Simulation summary

[AM05] PdTe2 (P-3m1), +2.25% shear strain between [0001] and [1-100]: average DOS within approximately ±0.2 eV of the Fermi level = 0.501 states/eV per atom, average Fermi velocity = 6.334 10⁵ m/s, elastic strain energy = 0.669 meV per atom, shearing stress = 0.507 GPa
[PBEsol] Cr6FeCoB4 (Amm2), +0.8% biaxial strain in the (001) plane: average DOS within approximately ±0.4 eV of the Fermi level = 0.768 states/eV per atom, elastic strain energy = 2.112 meV per atom, mean biaxial stress (tension positive) = 4.887 GPa
[r2SCAN] Sr3CaO12 (C2), +1.8% shear strain between [010] and [001]: mean NN distance = 1.713 angstrom, minimum first-shell distance around Ca = 2.360 angstrom, longest Ca–neighbour distance in the first coordination sphere = 2.420 angstrom
[SevenNet-l3i5 (machine-learned potential)] AlVO4 (Cmcm): G_VRH = 54.91 GPa, aggregate Young's modulus Y (VRH) = 138.7 GPa, Poisson's ratio from the Hill-averaged bulk and shear moduli = 0.263, polycrystalline P-wave velocity = 7.016 km/s, polycrystalline shear wave velocity = 3.976 km/s, θD from the mean sound velocity = 586.4 K
[HISS] La4Bi3Te (P2/c): average DOS within approximately ±0.4 eV of the Fermi level = 0.263 states/eV per atom
[PBEsol] BaSrSb2O6 (Cm), on the lattice of BaSrBi2O6: strong optical absorption onset E_onset at 10 μm⁻¹ = 1.765 eV, R(589 nm) = 32.89 %, 589 nm refractive index = 2.546, optical constant k at λ = 589 nm = 1.613, 193 nm refractive index = 1.977, optical constant k at λ = 193 nm = 1.084
[PBEsol] SnPbMg2Se2Te2 (P3m1): directionally averaged hole effective mass (harmonic mean) = 0.552 m₀, median ħω of optical transitions = 3.565 eV
[EV93] K2BaMnV2O8 (P-3m1), +2% biaxial strain in the (11-20) plane, other dimensions held: electron effective mass m* = 1.94 m₀